Calculated properties

According to PET-MAD-S 1.6 (machine-learned potential), AlBPSb in P3m1, #156 (at 6 GPa) has a V/N of 18.4 A^3/atom.
At the GGA-PBE level, RhPtAl2 in P4/mmm shows a V/N of 14.1 A^3/atom.